rev-vdW-DF2 gives an adsorbed Cl atom on CoSi(100) with mixed Co–Si termination (1.3 chlorine atoms per square nanometre, energetically most favourable site) a frozen-host frequency of the lowest-lying of the three vibrational modes of the chlorine atom of 90 cm^-1, a middle of the three vibrational frequencies of Cl (host atoms fixed) of 120 cm^-1 and a frozen-host frequency of the hardest of the three vibrational modes of the chlorine atom of 247 cm^-1.
rev-vdW-DF2 gives interstitial chlorine in the subsurface region of stepped Ru(10-15) (1.0 chlorine atoms per nm², in the most stable of the sites lying 2.15 to 4.3 Å under the surface) (remark: metastable, as a structure with a displaced host atom lies over 1 eV lower) a frozen-host frequency of the lowest-lying of the three vibrational modes of the chlorine atom of 401 cm^-1, a middle of the three vibrational frequencies of Cl (host atoms fixed) of 409 cm^-1 and a frozen-host frequency of the hardest of the three vibrational modes of the chlorine atom of 548 cm^-1.